First-principles data

## Ni2CuAuN (P4/mmm)
r2SCAN results
field gradient Vzz (Au): -8.06 ×10²¹ V/m²
field gradient's asymmetry (Au): 0.00
quadrupole coupling size (Au): 107 MHz
highest NQR line (Au): 53.3 MHz

## Ba2GaGe (P21/m)
r2SCAN results
field gradient Vzz (Ga): -3.22 ×10²¹ V/m²
field gradient's asymmetry (Ga): 0.47
quadrupole coupling size (Ga): 13.3 MHz
highest NQR line (Ga): 6.90 MHz
field gradient Vzz (Ge): -5.92 ×10²¹ V/m²
field gradient's asymmetry (Ge): 0.71

## Sc4IrSb (P21/m)
r2SCAN results
field gradient Vzz (Ir): -14.7 ×10²¹ V/m²
field gradient's asymmetry (Ir): 0.53
quadrupole coupling size (Ir): 290 MHz
highest NQR line (Ir): 152 MHz

## Pt2Cu5Ge (Pbam)
r2SCAN results
field gradient Vzz (Pt): -10.1 ×10²¹ V/m²
field gradient's asymmetry (Pt): 0.40

## Ba3Pt7Au2 (R-3m)
r2SCAN results
field gradient Vzz (Au): -28.2 ×10²¹ V/m²
field gradient's asymmetry (Au): 0.00
quadrupole coupling size (Au): 373 MHz
highest NQR line (Au): 186 MHz

## Cs8AuI3Br4 (R-3m)
r2SCAN+rVV10 results
field gradient Vzz (Au): 1.33 ×10²¹ V/m²
field gradient's asymmetry (Au): 0.00
quadrupole coupling size (Au): 17.6 MHz
highest NQR line (Au): 8.81 MHz

## SrYAuTe2Se (Cmcm)
r2SCAN+rVV10 results
field gradient Vzz (Au): -5.39 ×10²¹ V/m²
field gradient's asymmetry (Au): 0.71
quadrupole coupling size (Au): 71.3 MHz
highest NQR line (Au): 38.6 MHz

## Mg3PdAu2Ga3 (P-62m)
r2SCAN results
field gradient Vzz (Au): 25.4 ×10²¹ V/m²
field gradient's asymmetry (Au): 0.00
quadrupole coupling size (Au): 336 MHz
highest NQR line (Au): 168 MHz

## BaMg2AgAu (I4mm)
r2SCAN results
field gradient Vzz (Au): -12.1 ×10²¹ V/m²
field gradient's asymmetry (Au): 0.00

## Sr8Pd2N (C2/m)
r2SCAN+rVV10 results
field gradient Vzz (N): -1.07 ×10²¹ V/m²
field gradient's asymmetry (N): 0.76
quadrupole coupling size (N): 0.531 MHz
highest NQR line (N): 0.499 MHz

## La2NiIrZn4 (Amm2)
r2SCAN results
field gradient Vzz (Ir): 37.3 ×10²¹ V/m²
field gradient's asymmetry (Ir): 0.74

## SrIr3Al2 (P6/mmm)
r2SCAN results
field gradient Vzz (Ir): -19.9 ×10²¹ V/m²
field gradient's asymmetry (Ir): 0.44